{"formula": "Si", "case": "pair made of B on a lattice site and In on a lattice site (B_Si–In_Si), charge -1, spin 1/2, about C3v symmetry, nucleus: Si with 1 B at 2.04 Å and 3 Si at 2.39 Å, 2.04 Å from the atom with the most spin, mean of 3 alike", "xc": "DFT-HSE06", "net spin on the atom (in its Voronoi cell) [electrons]": 0.014, "net s spin on the atom (in its PAW sphere) [electrons]": -0.002, "net p spin on the atom (in its PAW sphere) [electrons]": -0.002, "net d spin on the atom (in its PAW sphere) [electrons]": 0.007}
{"formula": "monoclinic HfO2", "sg": "P21/c", "case": "Ti on Hf's site, charge -2, spin 1, about C1 symmetry, nucleus: Hf with 7 O at 2.06 to 2.25 Å, 4.02 Å from the atom with the most spin", "xc": "DD-PBE0 on HSE06 geometries", "net spin on the atom (in its Voronoi cell) [electrons]": 0.004}
{"formula": "4H-SiC", "case": "pair made of substitutional P on the Si site and the C self-interstitial (P_Si–C_i), 4H polytype, charge +1, spin 1, on the hexagonal site of Si, about Cs symmetry, nucleus: C with 1 P at 1.82 Å and 3 Si at 1.92 to 1.94 Å, 3.3 Å from the atom with the most spin, mean of 2 alike", "xc": "r²SCAN on HSE06 geometries", "net spin on the atom (in its Voronoi cell) [electrons]": 0.033}